Calculated properties

adsorbed MoO2Br2 on tetragonal MoSi2(112) (Si termination, 6.5 Br/nm² preadsorbed), 1.24 nm² of surface per periodic cell
functional: rev-vdW-DF2
remark: the surface itself rearranges; it may split as it lands; the layer has a lower arrangement that the search missed
maximum Mo-O bond length within the adsorbate: 2.04 Å